Cd4ZnSe2S2Te [C2, monoclinic]
functional: PBEsol
remark: doubtful
hole conductivity effective mass (directional harmonic mean): 0.182 m0

Ba4Zn2PNAs2 [Pm, monoclinic]
functional: PBEsol
hole conductivity effective mass (directional harmonic mean): 0.251 m0
isotropic shear modulus μ (Hill approximation): 19.01 GPa
E_Hill: 49.22 GPa
highest phonon frequency at q = 0 for the cell used in the calculation: 545.3 1/cm
Ba2ZnNAs–Ba2ZnPAs mixing energy (P21/m endmembers as reference): 15.66 meV per atom
Poisson's ratio (Voigt–Reuss–Hill average): 0.295

HgPF6Br [P1, triclinic]
functional: vdW-DF3-opt2
remark: doubtful
hole conductivity effective mass (directional harmonic mean): 5.512 m0

BaAgCuSeS [C2/m, monoclinic]
functional: r2SCAN+SOC
hole conductivity effective mass (directional harmonic mean): 0.662 m0

Cd3HgSSe3 [Amm2, orthorhombic]
functional: HSE06
hole conductivity effective mass (directional harmonic mean): 0.229 m0
Cd4SSe3–Hg4SSe3 mixing energy (Amm2 endmembers as reference): 4.734 meV per atom

NaAgF2 [C2/m, monoclinic]
functional: r2SCAN
remark: doubtful
hole conductivity effective mass (directional harmonic mean): 1.457 m0

FrNaS [Cmcm]
functional: HSE06
hole conductivity effective mass (directional harmonic mean): 1.189 m0

CsSnBiI4Br2 [Cc, monoclinic]
functional: r2SCAN
hole conductivity effective mass (directional harmonic mean): 3.157 m0